Calculations on BaMg2AgIn (space group I4mm) with vdW-DF yield a DOS within ~0.2 eV of EF of 0.775 states/eV per atom.
With SCAN, we obtain for ordered SrS0.5Se0.5 (space group P4/mmm) an atomic volume of 29.1 Å³/atom.